First-principles data

[HSE06 on r2SCAN geometries] InGaZnO4 quenched into the amorphous state at 270 K ps⁻¹, O atom (neighbours Ga at 1.82 Å (which has 3 O), Ga at 1.83 Å (4 O), Zn at 2.02 Å (5 O); 2.79 Å from the defect) at an O vacancy (charge +1; the missing O was bonded to 1 Ga and 2 Zn; nearest metals Ga at 1.6 Å, Zn at 2.0 Å, Zn at 2.4 Å, Ga at 2.7 Å and Ga at 2.7 Å) (remark: a learned potential made the glass; this form is never the stable one in HSE06): net s spin on the atom (in its PAW sphere) = 0.008 electrons, net p spin on the atom (in its PAW sphere) = 0.039 electrons